First-principles data

[r2SCAN+rVV10] CdBr2 [#166]: average volume per atom = 28.7 Å^3/atom
[PBEsol] Si: the Si(001) surface with 1 N, 1 O and 1 Si added, structure aa0050: E_rel (start = 0) = -1.25 eV
[r2SCAN] GaAs, doped with 10^19.5 cm⁻³ Be, grown at 550 °C with anion share 0.3 (remark: in holes, at the solubility limit): log₁₀(doping limit/cm⁻³) = 19.85
[r2SCAN+U] NiBaO2 [#63]: volumetric mass density = 6.03 g/cm3, energy relative to competing phases = 22 meV per atom
[DFT (r2SCAN)] Sn2Pt5Pd (103) [#107]: γ_surf = 1.41 J/m^2
[DFT (r2SCAN)] Ga9Zr3H [#164]: formation energy per atom = -0.35 eV atom⁻¹
[DFT (r2SCAN)] IrPtSi [Pnma], (301) surface: γ_surf = 2.20 J/m^2
[HSE06, with the vacuum from r2SCAN+rVV10] ThNI [P4/nmm], (001) surface: HSE06-calculated ionization energy (IE) = 6.52 eV, depth of the HSE06 conduction band minimum below the vacuum level = 2.80 eV
[hybrid DFT (HSE06)] MgBa2PoO6 [#225]: computed Eg (direct) = 2.08 eV
[r2SCAN+rVV10] BeRaSe2 [#12]: formation energy per atom = -1.54 eV atom⁻¹
[r2SCAN] 4H-SiC, doped with 10^17.8 cm⁻³ Al, grown at 1875 °C with anion share 1 and 10^−3.5 bar of hydrogen (remark: hydrogen from H2 or its compound with the anion, whichever gives it the lower chemical potential): log₁₀(p/cm⁻³) = 17.31, acceptor binding energy = 0.160 eV, base-10 logarithm of the compensating charge per cubic centimeter = 12.31, supersaturation (μ − μ_sat) = -1.76 eV
[r2SCAN+rVV10] CoSbTe [#14]: average volume per atom = 20.6 Å^3/atom